{"compound": "Zr₅Sb₃Se", "space_group": "No. 193", "method": "DFT (r2SCAN)", "C11 [GPa]": 205, "C12 [GPa]": 88.2, "C13 [GPa]": 81.8, "C33 [GPa]": 159, "C44 [GPa]": 45.8}
{"compound": "Ca(N₃)₂·2H₂O", "space_group": "No. 14", "method": "r2SCAN+rVV10", "C46 [GPa]": 0.0}
{"compound": "CuNi₂TeO₆", "space_group": "No. 1", "method": "r2SCAN+U", "C45 [GPa]": -4.3, "C46 [GPa]": -7.2, "C56 [GPa]": -13.4}
{"compound": "Sc2CoSi2", "space_group": "C2/m", "method": "DFT (r2SCAN)", "C11 [GPa]": 226, "C12 [GPa]": 83.9, "C13 [GPa]": 61.4, "C22 [GPa]": 219, "C23 [GPa]": 59.0, "C33 [GPa]": 238}
{"compound": "Ca₂Zn₂Ge", "space_group": "No. 12", "method": "DFT (r2SCAN)", "C44 [GPa]": 42.6, "C55 [GPa]": 31.8, "C66 [GPa]": 33.3, "C15 [GPa]": 4.0, "C25 [GPa]": 1.7, "C35 [GPa]": 6.5}
{"compound": "MnAgAu", "space_group": "No. 107", "method": "DFT (r2SCAN)", "C11 [GPa]": 121, "C12 [GPa]": 116, "C13 [GPa]": 96.9, "C33 [GPa]": 159, "C44 [GPa]": 58.7, "C66 [GPa]": 84.4}
{"compound": "Cs2KFe(CN)6", "space_group": "P21/c", "method": "DFT (r2SCAN)", "C46 [GPa]": -0.8}
{"compound": "Ca₃Au₄Al₄", "space_group": "No. 217", "method": "DFT (r2SCAN)", "C11 [GPa]": 118, "C12 [GPa]": 55.0, "C44 [GPa]": 10.9}
{"compound": "NbAuZn", "space_group": "I4mm", "method": "DFT (r2SCAN)", "C11 [GPa]": 245, "C12 [GPa]": 119, "C13 [GPa]": 132, "C33 [GPa]": 205, "C44 [GPa]": 98.4, "C66 [GPa]": 49.9}
{"compound": "Sr8PdAu2", "space_group": "C2/m", "method": "DFT (r2SCAN)", "C44 [GPa]": 6.3, "C55 [GPa]": 12.6, "C66 [GPa]": 11.2, "C15 [GPa]": -3.3, "C25 [GPa]": 0.8, "C35 [GPa]": 1.1}
{"compound": "TiPt₈", "space_group": "No. 139", "method": "DFT (r2SCAN)", "C11 [GPa]": 393, "C12 [GPa]": 180, "C13 [GPa]": 224, "C33 [GPa]": 351, "C44 [GPa]": 114, "C66 [GPa]": 73.3}
{"compound": "La₃RhC₄", "space_group": "No. 12", "method": "DFT (r2SCAN)", "C46 [GPa]": 11.3}
{"compound": "Ba₂Y₂O₅", "space_group": "No. 12", "method": "DFT (r2SCAN)", "C11 [GPa]": 162, "C12 [GPa]": 82.5, "C13 [GPa]": 68.9, "C22 [GPa]": 170, "C23 [GPa]": 104, "C33 [GPa]": 140}
{"compound": "C₁₂H₂₆Cl₄N₂O₂Pt", "space_group": "No. 2", "method": "r2SCAN+rVV10", "C11 [GPa]": 13.6, "C12 [GPa]": 5.0, "C13 [GPa]": 9.5, "C22 [GPa]": 21.0, "C23 [GPa]": 4.8, "C33 [GPa]": 23.1}
{"compound": "MgNi₄Al₃", "space_group": "No. 123", "method": "DFT (r2SCAN)", "C11 [GPa]": 188, "C12 [GPa]": 124, "C13 [GPa]": 117, "C33 [GPa]": 192, "C44 [GPa]": 112, "C66 [GPa]": 116}
{"compound": "La₃IrBiO", "space_group": "No. 11", "method": "r2SCAN+rVV10", "C46 [GPa]": 2.8}